Task: estimate the transition-state theory on ωB97M-V//r²SCAN+rVV10 result for the reaction [C6H4N3]* + HfCl4 → Cl* + [C6H4N3]HfCl3 at a full inhibitor layer of benzotriazole (bound by benzotriazole + NH2* → C6H4N3* + NH3; 3.4 per nm²), less one molecule per cell, on amorphous Si3N4 with 4.3 NH2 and 4.3 NH per nm² (1.16 nm² cell, gas at 10 Pa) (remark: not checked against measurements; an unconfirmed saddle; its edge-sharing tetrahedra may be unusually reactive; one patch of a glass that a learned potential made; the slab has a lower form; with estimated vibrations).
Answer: activation energy for reaction out of the adsorbed state from the Arrhenius equation at 250 °C 0.77 eV, log10(k/s⁻¹) from the adsorbed state at 250 °C 5.7, log10 of the reverse rate constant in s⁻¹ at 250 °C 10.4 and log10 of the reactive uptake coefficient at 250 °C -1.0